tetragonal Ca<sub>3</sub>PdAg<sub>2</sub> (P4/mmm, No. 123), neutral vacancy on the Ca sublattice (V<sub>Ca</sub>) (14-fold site), calculated in a cell of 24 atoms by r2SCAN => mean outward shift of the defect site's first shell of neighbours -0.153 Å, largest shift of a host atom 1.605 Å